| Compound | Space group | Case | Theory | Remark | ⁶⁹Ga quadrupolar coupling constant C_Q [MHz] | Integrated spin magnetization in the atom's Voronoi volume [electrons] |
|---|---|---|---|---|---|---|
| GaN | - | fluorine substitutional on nitrogen complexed with a magnesium substitutional on gallium, charge 0, spin 1/2, about C1 symmetry, nucleus: Ga with 4 N at 1.94 to 1.95 Å, 3.15 Å from the atom with the most spin | PBEsol on HSE06 geometries | this charge is never the stable one | -3.64 | 0.010 |
| β-Ga2O3 | C2/m | carbon substitutional on oxygen complexed with a titanium substitutional on gallium, charge 0, spin 1/2, on the Ga site with 6 O at a mean 2.00 Å and the O site with 3 Ga at a mean 1.87 Å, about Cs symmetry, nucleus: Ga with 4 O at 1.83 to 1.87 Å, 3.32 Å from the atom with the most spin, mean of 2 alike | DD-PBE0 on HSE06 geometries | this charge is never the stable one | 13.7 | -0.001 |